compound	system	theory	remark	result
amorphous SiO<sub>2</sub> film surface with an areal OH density of 4.1/nm²	reaction O-H* + Ru(EtCp)2 → O-Ru(EtCp)* + EtCpH (Ru(EtCp)2 = bis(ethylcyclopentadienyl)ruthenium) at a full inhibitor layer of dichlorodimethylsilane (bound by SiMe2Cl2 + H* → SiC2H6Cl* + HCl; 2.8 per nm²), surface cell area 1.45 nm²	r2SCAN+rVV10	one patch of a glass that a learned potential made; the slab has a lower form	Bader charge of the reacting O atom at the transition state -1.56 e; Bader charge of the reacting H atom at the transition state 0.21 e; Bader charge of the reacting Ru atom at the transition state 0.79 e; Bader charge of the reacting C atom at the transition state -0.10 e
amorphous Al<sub>2</sub>O<sub>3</sub> film surface with an areal OH density of 7.2/nm²	reaction O-H* + MoCl5 → O-MoCl4* + HCl at a full inhibitor layer of HCOOH (bound by HCOOH + OH* → CHO2* + H2O; 4.5 per nm²), surface cell area 1.11 nm²	r2SCAN+rVV10	an unconfirmed saddle; one patch of a glass that a learned potential made; other bonds change too; the slab has a lower form	Bader charge of the reacting O atom at the transition state -1.28 e; Bader charge of the reacting H atom at the transition state 0.41 e; Bader charge of the reacting Mo atom at the transition state 2.32 e; Bader charge of the reacting Cl atom at the transition state -0.43 e